- TmPd₂Si (No. 62): r2SCAN meta-GGA rigidity modulus 56 GPa, Young modulus 148 GPa
- ZnMoTeO₆ (No. 18): r2SCAN meta-GGA electronic dielectric permittivity εel (r2SCAN meta-GGA) 4.51